{"formula": "ThNH", "sg": "F-43m", "xc": "r2SCAN", "bulk modulus B [GPa]": 153}
{"formula": "orthorhombic ScNbBO", "sg": "Cmcm", "xc": "PBE", "bulk modulus B [GPa]": 206}